1. MoSi2-type PdTi2 (I4/mmm, tetragonal), Cd substituting for Ti (Cd_Ti), 1 of 18 replaced: N12 (remark: doubtful: it includes the strain energy of another functional's geometry) ΔE_sub 0.7 eV